DFT results

With r2SCAN, we obtain for the (010) surface of PtGe4 (space group Ccce, orthorhombic) (remark: on (010), C next to Ge, H to Pt) a DFT-r2SCAN energy of side-by-side CH4 dissociation products of 0.22 eV.
Calculations on La4ThN5 (space group I4/m, tetragonal) with r2SCAN, harmonic yield a lowest zone-centre optical mode frequency calculated with r2SCAN (negative if imaginary) of 92 cm^-1, a r2SCAN maximum zone-center phonon frequency without the nonanalytic correction of 416 cm^-1, a lowest cell-doubling phonon frequency (r2SCAN, negative if imaginary) of 61 cm^-1, a largest imaginary phonon frequency (r2SCAN, given as negative, 0 if none) of 0 cm^-1, a highest phonon frequency calculated with r2SCAN of 472 cm^-1 and an avg. phonon freq. (DFT, r2SCAN) of 204 cm^-1.